Within optB88-vdW//rev-vdW-DF2, HBr(a) + O(a) → OH(a) + Br(a) on Mo(111) (remark: the same calculation in rev-vdW-DF2 missed its lab check) is found to have an activation barrier from the separately adsorbed reactants of 0.02 eV.

the reaction CH3C(CH)CC(CH2)CH3* + O* → CH3C(CH)CC(CH)CH3* + OH* on Ru(10-11) was studied in r²SCAN+rVV10//rev-vdW-DF2 (remark: the same calculation in rev-vdW-DF2 missed its lab check), where its activation barrier from the separately adsorbed reactants equals 1.62 eV.

CH3C(O)CHC(O)CH3(a) + O(a) → CH<sub>3</sub>C(O)CHC(CH<sub>2</sub>)O(a) + OH(a) on the Rh(111) slab (acac: acetylacetonate) was studied in rev-vdW-DF2 (remark: this method missed its lab check), where its activation barrier from the separately adsorbed reactants equals 1.11 eV.

the surface reaction TaCl<sub>5</sub>(ads) + AlI<sub>3</sub>(ads) → AlClI<sub>3</sub>(ads) + TaCl<sub>4</sub>(ads) on Al-terminated Al<sub>3</sub>Ta(110) was studied in r²SCAN+rVV10//rev-vdW-DF2 (remark: the same calculation in rev-vdW-DF2 missed its lab check; the path may rise further; a much lower path may exist; only an estimate, as no saddle converged; further bonds break past the saddle), where its activation barrier from the separately adsorbed reactants equals 1.80 eV.